low-density a-InGaZnO4 (ρ = 5.53 g/cm³), O atom (bonded to 1 In, 1 Ga and 1 Zn; 3.42 Å from the defect) at an O vacancy (charge 0; the missing O was bonded to 1 Ga and 3 Zn; nearest metals Zn at 1.7 Å, Ga at 1.8 Å, Zn at 2.2 Å, Zn at 3.3 Å and Zn at 3.5 Å) by HSE06 on r2SCAN geometries (remark: such values missed their lab check; a learned potential made the glass) → ¹⁷O C_Q 4.77 MHz